Simulation summary

1. monoclinic (P21/c) Hf0.5Zr0.5O2 with Ca on 3.12% of the cation sites and compensating vacancies on 1.56% of the O sites, clamped to the polar phase's (111) plane at +1% biaxial strain, in its own lowest orientation, one quasi-random Zr16Hf15CaO63 cell: r²SCAN+rVV10 mean Ca charge state from Bader partitioning, positive for electron loss 1.57 e, mean Hf charge state from Bader partitioning, positive for electron loss 2.71 e, mean Zr charge state from Bader partitioning, positive for electron loss 2.67 e, mean O charge state from Bader partitioning, positive for electron loss -1.35 e
2. Ca-substituted m-phase HfO₂ (P21/c) with a Ca cation fraction of 6.25% and a compensating O-vacancy fraction of 3.12%, clamped to the polar phase's (001) plane at 0% biaxial strain, in its own lowest orientation, one quasi-random Hf30Ca2O62 cell: r²SCAN+rVV10 mean Ca charge state from Bader partitioning, positive for electron loss 1.57 e, mean Hf charge state from Bader partitioning, positive for electron loss 2.71 e, mean O charge state from Bader partitioning, positive for electron loss -1.36 e
3. t-HfO₂:Ca (P42/nmc) with 3.12% Ca on the cation sublattice and 1.56% charge-compensating V_O on the O sublattice, stress-free, one quasi-random Hf31CaO63 cell: r²SCAN+rVV10 mean Ca charge state from Bader partitioning, positive for electron loss 1.59 e, mean Hf charge state from Bader partitioning, positive for electron loss 2.74 e, mean O charge state from Bader partitioning, positive for electron loss -1.37 e
4. Ca,Mo co-doped antipolar orthorhombic Pbca HfO₂ with 6.25% Ca and 6.25% Mo on the cation sites, stress-free, one quasi-random Hf28Ca2Mo2O64 cell: r²SCAN+rVV10 mean Ca charge state from Bader partitioning, positive for electron loss 1.58 e, mean Hf charge state from Bader partitioning, positive for electron loss 2.73 e, mean Mo charge state from Bader partitioning, positive for electron loss 2.86 e, mean O charge state from Bader partitioning, positive for electron loss -1.33 e
5. antipolar orthorhombic (Pbca) Hf0.5Zr0.5O2 with Ca on 6.25% of the cation sites and W on 6.25% of the cation sites, stress-free, one quasi-random Hf14Zr14Ca2W2O64 cell: r²SCAN+rVV10 mean Ca charge state from Bader partitioning, positive for electron loss 1.58 e, mean Hf charge state from Bader partitioning, positive for electron loss 2.73 e, mean Zr charge state from Bader partitioning, positive for electron loss 2.69 e, mean W charge state from Bader partitioning, positive for electron loss 3.15 e, mean O charge state from Bader partitioning, positive for electron loss -1.33 e
6. polar orthorhombic HfO₂ (space group 29) with cation-site Ca at 3.12% and compensating O vacancies on 1.56% of the O sublattice, (111) film at +1% biaxial strain, one quasi-random Hf31CaO63 cell: r²SCAN+rVV10 mean Ca charge state from Bader partitioning, positive for electron loss 1.58 e, mean Hf charge state from Bader partitioning, positive for electron loss 2.73 e, mean O charge state from Bader partitioning, positive for electron loss -1.37 e
7. monoclinic (P21/c) HfO2 with Ca on 6.25% of the cation sites and compensating vacancies on 3.12% of the O sites, stress-free, one quasi-random Hf30Ca2O62 cell: r²SCAN+rVV10 mean Ca charge state from Bader partitioning, positive for electron loss 1.57 e, mean Hf charge state from Bader partitioning, positive for electron loss 2.72 e, mean O charge state from Bader partitioning, positive for electron loss -1.36 e
8. t-ZrO₂:Ca (P42/nmc) with 3.12% Ca on the cation sublattice and 1.56% charge-compensating V_O on the O sublattice, clamped to the polar phase's (001) plane at -1% biaxial strain, in its own lowest orientation, one quasi-random Zr31CaO63 cell: r²SCAN+rVV10 mean Ca charge state from Bader partitioning, positive for electron loss 1.58 e, mean Zr charge state from Bader partitioning, positive for electron loss 2.69 e, mean O charge state from Bader partitioning, positive for electron loss -1.35 e